With r2SCAN meta-GGA, we obtain for trigonal MgZn5Te6 (space group #156) ((10-10) biaxial strain, ε = -1.6%) a calculated smallest direct gap of 1.830 eV.

Calculations on trigonal Ca2SF2 (space group #164) (under +3% shear between [0001] and [1-100]) with r2SCAN meta-GGA yield a nearest-neighbor distance averaged over all atoms of 2.431 Å, a shortest S nearest-neighbour distance of 2.801 Å and a maximum first-shell S–neighbour separation r_max of 2.849 Å.

With r²SCAN+D3(BJ), we obtain for Zn4SeS3F4 (space group P1) (remark: without LO-TO splitting) an ω_max(Γ) of 525 1/cm.

Calculations on TiAgB (space group Cmcm) (-1.2% biaxial strain in the (100) plane) with SCAN yield a DOS near EF (about ±0.2 eV) of 0.371 states/eV per atom.